[r²SCAN] amorphous indium gallium oxide with an atomic In:Ga ratio of 1:5, Ga atom (bonded to 5 O; 3.69 Å from the defect) at interstitial H (charge -1; as H on metal; nearest metals Ga at 1.5 Å, Ga at 2.6 Å, Ga at 2.7 Å, In at 2.8 Å and Ga at 3.1 Å) (remark: not checked against measurements; a learned potential made the glass; usually not the lowest form at this charge; includes a lasting rearrangement of the glass; without the cell's charged background, about 0.2 eV higher per unit of positive charge; with the core hole its sign may differ): initial-state Ga 1s core-level shift (CLS) from the mean Ga binding energy in the defect-free film = -0.17 eV, initial-state Ga 1s core-level shift (CLS) from the same atom's binding energy in the pristine structure = -0.04 eV
[r²SCAN] amorphous gallium zinc oxide with an atomic Ga:Zn ratio of 5:1, Ga atom (bonded to 4 O; 3.37 Å from the defect) at an O vacancy holding one H (charge +1; as H on metal; the missing O was bonded to 2 Ga and 1 Zn; nearest metals Ga at 1.8 Å, Ga at 2.2 Å, Zn at 2.4 Å, Ga at 2.9 Å and Ga at 3.1 Å) (remark: not checked against measurements; a learned potential made the glass; without the cell's charged background, about 0.2 eV higher per unit of positive charge; with the core hole its sign may differ): initial-state Ga 1s core-level shift (CLS) from the mean Ga binding energy in the defect-free film = -0.18 eV, initial-state Ga 1s core-level shift (CLS) from the same atom's binding energy in the pristine structure = 0.11 eV
[r²SCAN] amorphous Ga-Zn oxide (Ga:Zn = 1:1), Ga atom (bonded to 4 O; 3.42 Å from the defect) at an O vacancy holding one H (charge +1; as H on metal; the missing O was bonded to 1 Ga and 2 Zn; nearest metals Zn at 1.7 Å, Zn at 2.0 Å, Ga at 2.9 Å, Ga at 3.0 Å and Ga at 3.4 Å) (remark: not checked against measurements; a learned potential made the glass; without the cell's charged background, about 0.2 eV higher per unit of positive charge; with the core hole its sign may differ): initial-state Ga 1s core-level shift (CLS) from the mean Ga binding energy in the defect-free film = -0.12 eV, initial-state Ga 1s core-level shift (CLS) from the same atom's binding energy in the pristine structure = 0.07 eV
[r²SCAN] amorphous gallium zinc oxide with an atomic Ga:Zn ratio of 2:1, Ga atom (bonded to 4 O; 3.74 Å from the defect) at interstitial H (charge -1; as H on metal; nearest metals Ga at 1.7 Å, Zn at 1.8 Å, Ga at 2.2 Å, Zn at 3.0 Å and Ga at 3.1 Å) (remark: not checked against measurements; a learned potential made the glass; usually not the lowest form at this charge; without the cell's charged background, about 0.2 eV higher per unit of positive charge; with the core hole its sign may differ): initial-state Ga 1s core-level shift (CLS) from the mean Ga binding energy in the defect-free film = -0.34 eV, initial-state Ga 1s core-level shift (CLS) from the same atom's binding energy in the pristine structure = -0.16 eV
[r²SCAN] amorphous Ga2O3, Ga atom (bonded to 4 O; to 5 O without the defect; 3.61 Å from the defect) at an O vacancy with one H 2.5 Å away (charge -1; as H on metal; the missing O was bonded to 3 Ga; the metals nearest to the vacant site are Ga at 1.1 Å, Ga at 1.6 Å, Ga at 2.5 Å, Ga at 3.1 Å and Ga at 3.4 Å) (remark: not checked against measurements; a learned potential made the glass; metals trap two of the electrons; without the cell's charged background, about 0.2 eV higher per unit of positive charge; with the core hole its sign may differ): initial-state Ga 1s core-level shift (CLS) from the mean Ga binding energy in the defect-free film = -0.10 eV, initial-state Ga 1s core-level shift (CLS) from the same atom's binding energy in the pristine structure = 0.00 eV